| crystal | case | method | remark | result |
|---|---|---|---|---|
| Fm-3m Ag(111) on R-3 CrI3(0001) | - | r2SCAN+rVV10 | this method failed a lab check: work of separation | work of separation (WoS) 0.71 J/m^2 |
| PtSi(100) grown on fcc Co(110) | - | r2SCAN+rVV10 | - | work of separation (WoS) 4.05 J/m^2; shortest nearest-neighbour distance across the interface 2.21 Å; contact potential difference V$_{CPD}$ 0.55 eV |
| Bi incorporated on Ge or Si sites at the SiO$_2$/Si$_{0.5}$Ge$_{0.5}$(001) heterojunction interface | 1.62×10¹⁴ per cm² | DFT-HSE06 | includes band bending; an idealized interface; this method failed its lab check | ΔV$_{dopant}$ (electron energy, SiO$_2$ − Si$_{0.5}$Ge$_{0.5}$) -0.26 eV |
| crystalline WAlN2 on amorphous HfO2 with 7 O/nm² between them | - | r2SCAN with HSE06 band edges | a learned potential made the glass; doubtful | barrier height Φ$_{Bp}$ 3.215 eV |
| crystalline W3MoN4 on amorphous ZrO2 with 2 O/nm² between them | - | DFT-r2SCAN | a learned potential made the glass; this method failed its lab check | effective workfunction Φ$_{eff}$ 4.181 eV |
| Pt$_2$Ge–GaSb(001) interface | - | DFT-r2SCAN | - | interfacial energy σ -0.10 J/m^2 |
| In$_{0.1875}$Ga$_{0.8125}$As$_{0.5}$Sb$_{0.5}$/Hg$_{0.375}$Zn$_{0.3125}$Mg$_{0.3125}$S$_{0.875}$Te$_{0.125}$ on InP(110) | - | HSE06+SOC | - | valence-band edge of the first layer above that of the second layer 1.303 eV; theoretical E$_g$(first layer) 0.609 eV; theoretical E$_g$(second layer) 1.488 eV |
| Ti3AlC2 on CdSe(0001) | - | r2SCAN with HSE06 band edges | this method failed its lab check | barrier height Φ$_{Bn}$ -0.60 eV; barrier height Φ$_{Bp}$ 2.01 eV |
| NiAl–GaAs(001) interface | - | DFT-r2SCAN | - | interfacial energy σ 1.28 J/m^2 |
| I41/amd YSi2(001) on Imm2 Cu2GeTe3(010) | - | r2SCAN+rVV10 | - | work of separation (WoS) 1.07 J/m^2; shortest nearest-neighbour distance across the interface 2.28 Å; contact potential difference V$_{CPD}$ -0.11 eV |
| Pnma Ni3B(010) on R-3m YOF(0001) | - | r2SCAN+rVV10 | this method failed a lab check: work of separation | work of separation (WoS) 0.85 J/m^2 |
| SnSe(100) (Pnma) on a ZnSe(110) substrate | - | r2SCAN+rVV10 with HSE06 band edges | - | valence-band edge of the film above that of the substrate 1.41 eV; conduction-band edge of the film above that of the substrate 0.05 eV |
| α-MoB-structured MoB(112)/Co(0001) interface | - | r2SCAN+rVV10 | this method failed its lab check | interfacial cleavage energy 4.40 J/m^2; work of adhesion (lesser of the work of separation and twice the metal surface energy) 4.40 J/m^2; Young's contact angle 43 ° |
| Ge$_2$As$_2$Te$_5$(0001) grown on Ga$_2$AsP(100) [zincblende (110)] | - | r2SCAN+rVV10 | - | work of separation (WoS) 0.31 J/m^2; shortest nearest-neighbour distance across the interface 2.73 Å; interface dipole Δ -0.34 eV |
| Zn$_{0.625}$Mg$_{0.375}$S$_{0.125}$Se$_{0.875}$/ZnS$_{0.125}$Se$_{0.8125}$Te$_{0.0625}$ on GaAs(001) | - | HSE06+SOC | - | conduction-band edge of the second layer above that of the first layer -0.070 eV; valence-band edge of the first layer above that of the second layer -0.472 eV; theoretical E$_g$(first layer) 2.747 eV; theoretical E$_g$(second layer) 2.205 eV |
| TaRu(111) grown on Bi$_2$Te$_3$(0001) | - | r2SCAN+rVV10 | this method failed a lab check: work of separation | work of separation (WoS) 1.80 J/m^2 |